Calculated properties

sodium hexathiohypodiphosphate (space group C2/m) by r²SCAN shifted to the HSE06 gap → refractive index n for 589 nm light polarised normal to (001) 2.00, refractive index at 589 nm for light polarized along a 2.11, n (E ∥ b, λ = 589 nm) 2.15
Tl2BeF4 (space group Pnma) by r²SCAN shifted to the HSE06 gap → refractive index at 589 nm for light polarized along a 1.82, n (E ∥ b, λ = 589 nm) 1.83, refractive index along the c axis at 589 nm 1.82